With rev-vdW-DF2, we obtain for the reaction Al(CH3CH(CH2)CH3)2I* → Al(CH3CH(CH2)CH3)I* + CH3CH(CH2)CH3* on Al-terminated γ-TiAl(110) (remark: this method missed its lab check) an activation barrier from the adsorbed reactant of 0.01 eV and an energy of the transition state relative to the gas-phase reactant of -1.54 eV.

With r2SCAN + transition-state theory, we obtain for interstitial H in amorphous In-Ga-Zn oxide (In:Ga:Zn = 2:2:1) (168-atom sample no. 4) (remark: a learned potential made the glass; the activation energy is too high, to judge by measurements) a log10 of the defect's diffusivity in cm²/s (at 100 °C, Fermi level at the conduction band minimum, with trapping at charge -1) of -18.9, a log10 of the defect's diffusivity in cm²/s (at 200 °C, Fermi level at the conduction band minimum, with trapping at charge -1) of -15.4, a log10 of the defect's diffusivity in cm²/s (at 300 °C, Fermi level at the conduction band minimum, with trapping at charge -1) of -13.1 and a log10 of the defect's diffusivity in cm²/s (at 400 °C, Fermi level at the conduction band minimum, with trapping at charge -1) of -11.6.

Calculations on a surface Ir atom (bonded to 9 Ir, and to Cl and Ti of the adsorbate; 0.1 Å above the adsorbate-free surface's top heavy atom) beside the adsorbed product of the step TiCl3* → TiCl2* + Cl* (earlier: TiCl4 dissociates at its bond to Cl) on clean (111) surface of iridium (coverage 0.98 per nm²) with PBEsol ΔSCF on r2SCAN+rVV10 geometries (remark: its lab check passed, but had no case like this; the product may have lower forms) yield a core-level Ir 4f7/2 binding energy (from the Fermi level, calibrated to one measured line) of 60.50 eV and a core-level Ir 4f7/2 binding-energy shift (relative to the substrate's own line) of -0.31 eV.

With HSE06-D3(BJ)//r2SCAN+rVV10 with a CCSD(T) cluster correction, we obtain for the reaction BH3(g) → BH2* + H* (dissociative adsorption) at the two atoms of one dimer (bare Si and bare Si) on otherwise Cl-passivated Si(001)-2×1 surface (2.36 nm² cell) (remark: not checked against measurements) a reaction energy (from the separated reactants to the product) of -2.15 eV.

With LAK on r2SCAN geometries, we obtain for an H atom (neighbours Ga at 1.57 Å (which has 3 O), In at 2.06 Å (5 O); nearest O at 2.49 and 2.55 Å) at interstitial H (charge -1; as H on metal; nearest metals Ga at 1.6 Å, In at 2.1 Å, In at 2.7 Å, Zn at 3.3 Å and In at 3.4 Å) in non-crystalline InGaZnO4 (remark: such values missed their lab check, which had only other elements; a learned potential made the glass; usually not the lowest form at this charge) a quadrupole coupling C_Q of ²H of 0.087 MHz and a field-gradient asymmetry η of 0.25.

Calculations on randomly placed N vacancies in TaN (P-6m2) (5.9 per 100 lattice sites, or 12% of the N sites, atoms at rest, averaged over directions) with r2SCAN + Kubo-Greenwood on PBEsol geometries (remark: not checked against measurements; over 15% unsure, as the sampled cells differ; unreliable and perhaps mostly an artifact, as the method gives even the perfect crystal a sizable resistivity; the host has few or slow carriers, so it may be off severalfold) yield a residual resistivity of 765 μΩ cm and a residual resistivity per defect concentration of 130 μΩ cm per % of sites.

Calculations on an O atom (neighbours Ga at 1.84 Å (which has 3 O), In at 2.13 Å (5 O), In at 2.41 Å (6 O); 3.22 Å from the defect) at an O vacancy (charge +1; the missing O was bonded to 2 In, 1 Ga and 1 Zn; nearest metals Ga at 1.9 Å, In at 2.4 Å, In at 2.5 Å, Zn at 2.5 Å and In at 3.6 Å) in amorphous multicomponent oxide with In, Ga and Zn cations in a mole ratio of 3:1:1 with HSE06 on r2SCAN geometries (remark: not checked against measurements; a learned potential made the glass; it may ionize in a larger cell; this form is never the stable one in HSE06) yield an isotropic ¹⁷O hyperfine coupling of -65.7 MHz, a principal ¹⁷O hyperfine value (smallest in size) of -60.5 MHz, a principal ¹⁷O hyperfine value (middle in size) of -60.7 MHz and a principal ¹⁷O hyperfine value (largest in size) of -75.9 MHz.

With r²SCAN, we obtain for LiNbO3 (lithium niobium oxide) (R3c) (LiNbO3-type structure, in shear on (0001) along [-1100], other stresses relaxed) a stiffness of the softest long-wavelength acoustic wave (at 17.5% shear strain) of 5.7 GPa.